Calculated properties

* tetragonal AuCsBr₃ perovskite: r2SCAN-L heat of formation -1.01 eV atom⁻¹
* IrSi₃ (iridium trisilicide) (P6₃mc): DFT-r2SCAN heat of formation 0.09 eV atom⁻¹
* altaite (lead telluride): DFT-PBEsol heat of formation -0.37 eV atom⁻¹; vs experiment: formation enthalpy -70.7 kJ/mol, or -0.366 eV/atom (298 K)
* TiLi₂GeO₅ (P4/nmm): r2SCAN+D3 heat of formation -2.56 eV atom⁻¹